DFT results

a shorted capacitor of polar (Pca21) Hf0.5Zr0.5O2 (001) between W(110) electrodes, 8 cation planes thick, ordered alloy, bcc W strained to fit the film, abrupt single-domain model, polarization counted from cubic fluorite, with 1/6 O added for each outermost cation at its top interface, polarized away from the top interface | RPBE on r²SCAN+rVV10 geometries (remark: not checked against measurements) | shift of the top interface's electron barrier from the stoichiometric interface's: -0.02 eV
orthorhombic (Pca2_1) Hf0.5Zr0.5O2(001) ferroelectric capacitor with Mo(110) electrodes at zero bias, 8 cation planes thick, ordered alloy, bcc Mo strained to fit the film, abrupt single-domain model, polarization counted from cubic fluorite, with Ti in place of all the outermost cations at its top interface, polarized away from the top interface | TASK on r²SCAN+rVV10 geometries (remark: not checked against measurements) | shift of the top interface's electron barrier from the stoichiometric interface's: -0.35 eV
a shorted capacitor of polar (Pca21) Hf0.5Zr0.5O2 (111) between Ru(0001) electrodes, 6 cation planes thick, ordered alloy, hcp Ru strained to fit the film, abrupt single-domain model, polarization counted from cubic fluorite, with 1/2 N added for each outermost cation at its top interface, polarized toward the top interface | TASK on r²SCAN+rVV10 geometries (remark: not checked against measurements) | shift of the top interface's electron barrier from the stoichiometric interface's: 0.16 eV
w-Al0.67Sc0.33N(0001) capacitor (Al(111) electrodes, shorted, V = 0), 8 cation planes thick, ordered alloy with zigzag chains of the rarer cation, fcc Al strained to fit the film, abrupt single-domain model, with 1/3 F added for each outermost cation at its top interface, polarized away from the top interface | LDA on r²SCAN+rVV10 geometries (remark: not checked against measurements; an electrode reconstructed; an electrode reconstructed in the reference capacitor) | shift of the top interface's electron barrier from the stoichiometric interface's: 0.61 eV
a shorted capacitor of tetragonal (P4mm) BaTiO3 (001) between RuO2-ended SrRuO3(001) electrodes, 17 cation planes thick, ending in BaO, cubic perovskite SrRuO3 strained to fit the film, abrupt single-domain model, with Ca in place of all the outermost cations at its top interface, polarized toward the top interface | RPBE on r²SCAN+rVV10 geometries (remark: not checked against measurements; sensitive to spin; a band edge may be pinned at the Fermi level; sensitive to spin in the reference capacitor) | shift of the top interface's electron barrier from the stoichiometric interface's: 0.05 eV
w-Al0.67Sc0.33N(0001) capacitor (Pt(111) electrodes, shorted, V = 0), 8 cation planes thick, ordered alloy with zigzag chains of the rarer cation, fcc Pt strained to fit the film, abrupt single-domain model, with 1/3 H added for each outermost cation at its top interface, polarized away from the top interface | r²SCAN+rVV10 (remark: not checked against measurements) | shift of the top interface's electron barrier from the stoichiometric interface's: 0.13 eV
a shorted capacitor of tetragonal (P4mm) PbTiO3 (001) between Pt(001) electrodes, 17 cation planes thick, ending in TiO2, fcc Pt strained to fit the film, abrupt single-domain model, with Sn in place of all the outermost cations at its top interface, polarized away from the top interface | PBEsol on r²SCAN+rVV10 geometries (remark: not checked against measurements) | shift of the top interface's electron barrier from the stoichiometric interface's: 0.01 eV